Calculated properties

At the PBE level, a film with its surfaces parallel to the (111) planes of Ti (thickness ≈ 14 Å, Nb substituted for the outermost Ti) shows a near-Fermi-level density of states (DOS, window half-width ≈ 0.2 eV) of 1.680 states/eV per atom.
In experiments on bulk In2O3 (corundum (α), R-3c), the optical gap is 3.7 eV. According to HSE06@PBE, the (0001) surface of corundum-type In2O3 (R-3c) (14.5 Å film) has a computed electronic band gap of 2.68 eV.